Calculated properties

A nitrogen atom occupying a carbon lattice site adjacent to a phosphorus atom occupying a carbon lattice site in 4H-carborundum (#186) (4H polytype, charge +1, spin 1/2, on the hexagonal site of C and the hexagonal site of C, about C1 symmetry, nucleus: Si with 2 C at 1.85 Å, 1 N at 1.88 Å and 1 P at 2.20 Å, with the most spin) was studied in DFT-HSE06 (remark: sensitive to the k-mesh), where its net spin on the atom (in its Voronoi cell) equals 0.231 electrons, its net s spin on the atom (in its PAW sphere) equals 0.011 electrons, its net p spin on the atom (in its PAW sphere) equals 0.066 electrons and its net d spin on the atom (in its PAW sphere) equals 0.024 electrons.
A Cl atom (in C2H5Cl3Mo; bonded to Mo; one of 2 alike) of the adsorbed product of the step O-MoCl4* + BEt3 → O-MoEtCl3* + BEt2Cl (earlier: MoCl5 binds at O-H and loses Cl as HCl) on α-cristobalite SiO2(101) with 4.9 single silanols per nm² (coverage 0.61 per nm²) was studied in PBEsol ΔSCF on r2SCAN+rVV10 geometries (remark: its lab check passed, but had no case like this; the product may have lower forms), where its core-level Cl 2p3/2 binding energy (from the vacuum level of the adsorbate-free surface, calibrated to one measured line) equals 204.80 eV.
Within PBE0-D3(BJ), the gas-phase reaction SiH(NMe2)3 + NH3 → SiH(NH2)(NMe2)2 + HNMe2 is found to have a magnitude of the transition state's imaginary frequency of 1249 cm-1, a N-H distance in the transition state (breaking bond) of 1.284 Å, a Si-N distance in the transition state (breaking bond) of 1.928 Å, a N-H distance in the transition state (forming bond) of 1.280 Å and a Si-N distance in the transition state (forming bond) of 2.000 Å.
Within DFT-r2SCAN, an O atom (bonded to 1 In, 1 Ga and 1 Zn; 3.00 Å from the defect) at an O vacancy holding one H (charge -1; as H on metal; the missing O was bonded to 1 In, 1 Ga and 2 Zn; nearest metals Zn at 1.9 Å, Zn at 1.9 Å, In at 2.5 Å, Ga at 2.9 Å and In at 3.4 Å) in amorphous indium gallium zinc oxide with an atomic ratio of In:Ga:Zn = 1:1:2 (remark: such values missed their lab check; a learned potential made the glass; it may ionize in a larger cell; metals trap two of the electrons, and in HSE06 such forms are almost never as stable as charge +1; includes a lasting rearrangement of the glass) is found to have a quadrupole coupling C_Q of ¹⁷O of 3.91 MHz and a field-gradient asymmetry η of 0.29.
Within DFT-PBEsol, a single Rh adatom on Rh(111) under 3% of biaxial compression (remark: the same calculation in r2SCAN+rVV10 missed its lab check on metal adatoms) is found to have an adsorption energy from the free atom (negative if bound) of -4.939 eV.
Within DFT-r2SCAN, an O atom (bonded to 1 In and 2 Ga; 2.94 Å from the defect) at interstitial H (charge -1; as H on metal; nearest metals Zn at 1.7 Å, In at 2.0 Å, Zn at 2.4 Å, Ga at 3.2 Å and In at 3.2 Å) in amorphous indium gallium zinc oxide with an atomic ratio of In:Ga:Zn = 4:2:3 (remark: such values missed their lab check; a learned potential made the glass; usually not the lowest form at this charge) is found to have a quadrupole coupling C_Q of ¹⁷O of 5.97 MHz and a field-gradient asymmetry η of 0.59.
Within PBEsol on HSE06 geometries, a carbon atom occupying a nitrogen lattice site in wurtzite aluminium nitride (charge +1, spin 1, about C1 symmetry, nucleus: N with 4 Al at 1.85 to 1.92 Å, 3.14 Å from the atom with the most spin, mean of 2 alike) is found to have an isotropic ¹⁴N hyperfine coupling a of 1.35 MHz, an axial ¹⁴N hyperfine coupling b (A∥ = a + 2b) of 1.61 MHz, a quadrupole coupling eQVzz/h of ¹⁴N of 0.37 MHz and a net spin on the atom (in its Voronoi cell) of 0.060 electrons.
Within PBE0-D3(BJ)//ωB97X-D3(BJ), electron-impact ion-pair formation from gas-phase SiH₂(NSi₂H₆) yielding SiH₂⁻ and rearranged NSi₂H₆⁺ (remark: not checked against measurements) is found to have a thermochemical threshold energy at 0 K of 8.43 eV.
the dissociative (e,2e) reaction of gas-phase SnOI leading to neutral SnO and the I⁺ ion was studied in ωB97M-V//ωB97X-D3(BJ) (remark: not checked against measurements), where its thermochemical threshold energy at 0 K equals 11.08 eV.
the gas-phase reaction GeCl3(OtBu) → GeCl2(OtBu) + Cl was studied in PBE0-D3(BJ), where its Ge-Cl distance to the leaving ligand in the reactant equals 2.130 Å, its total Wiberg-Mayer bond order to the leaving ligand equals 0.85, its relaxed force constant of the bond that breaks equals 254 N/m, its Bader charge on the leaving ligand in the reactant equals -0.53 e and its electronic dissociation energy to unrelaxed fragments equals 383 kJ/mol.
an O vacancy near an interface of the HfO₂/SiO₂/Si(001) stack (4.5 Å into the amorphous HfO2 from interface 2, the first interface of SiO2 with HfO2, total charge 0, reaction: the O vacancy + H2 → 2 H on its cations) was studied in HISS (remark: one path at one site in one model; not checked against measurements), where its energy of the initial state relative to the neutral site alone and H2 in the gas equals -0.05 eV, its energy of the transition state relative to the neutral site alone and H2 in the gas equals 0.30 eV and its energy of the final state relative to the neutral site alone and H2 in the gas equals -1.89 eV.
Within r2SCAN+rVV10, SiHMe3 adsorbed on fluorinated monoclinic HfO2(001), with 7.6 bridging F per nm² (molecular adsorption, coverage 0.95 nm⁻²) (remark: one of several forms of this termination; the surface is metastable, as it has a lower form) is found to have a shortest bond from adsorbate H to surface Hf of 2.11 Å, a largest change in Si-H bond length on adsorption of 0.025 Å and a largest change in Si-C bond length on adsorption of -0.014 Å.
Within ωB97M-V/SMD//B3LYP-D4, the aqueous cleavage of the Si-N bond of Si(NH2)3-NHCH3 (a cluster model of SiCN) by HF with H3O⁺ (3 further explicit waters, etchant at 1 mol/L, its parts already together, associative path) (remark: this method missed its lab check) is found to have an electronic energy of the reactant complex relative to the separated reactants of -128.6 kJ/mol, an electronic energy of the first transition state relative to the separated reactants (Si-O forms) of -111.0 kJ/mol, an electronic energy of the first intermediate relative to the separated reactants (adduct) of -168.2 kJ/mol, an electronic energy of the second transition state relative to the separated reactants (3 H transfers) of -145.3 kJ/mol, an electronic energy of the second intermediate relative to the separated reactants (adduct) of -188.6 kJ/mol and an electronic energy of the third transition state relative to the separated reactants (2 H transfers) of -170.3 kJ/mol.
(0001)-oriented wurtzite Al₀.₆₇Sc₀.₃₃N between short-circuited ruthenium-terminated RuAl(001) electrodes (8 cation monolayers, alloy ordered with zigzag chains of the minor cation, misfit taken up by straining the CsCl-type RuAl, atomically abrupt interfaces, no domain walls) was studied in PBEsol on r2SCAN+rVV10 geometries (remark: the same calculation in HSE06 missed its lab check; the electrode is strained by up to 5.5%), where its electron barrier (interface that the polarization points away from) equals 1.15 eV, its electron barrier (interface that the polarization points toward) equals 0.58 eV, its hole barrier (interface that the polarization points away from) equals 1.52 eV and its hole barrier (interface that the polarization points toward) equals 2.08 eV.
An O atom (bonded to 2 In and 1 Ga; 1.62 Å from the defect) at interstitial H (charge -1; as a hydroxyl; nearest metals In at 2.4 Å, In at 2.6 Å, In at 2.7 Å, In at 2.8 Å and Ga at 3.1 Å) in amorphous ternary oxide containing indium and gallium in a mole ratio of 2 to 1 was studied in DFT-r2SCAN (remark: not checked against measurements; a learned potential made the glass; metals trap two of the electrons, and in HSE06 such forms are almost never as stable as charge +1; without the cell's charged background, about 0.2 eV higher per unit of positive charge; with the core hole its sign may differ), where its initial-state O 1s binding-energy shift (relative to its element's mean in the defect-free film) equals -0.14 eV and its initial-state O 1s binding-energy shift (relative to the same atom without the defect) equals 0.44 eV.
Ruthenium at an interstitial site in ferroelectric lithium metatantalate (#161) was studied in DFT-HSE06 (remark: a lower state may be missing; this method missed its lab check on levels), where its emission width at 300 K (hole capture at charge +2) equals 0.66 eV.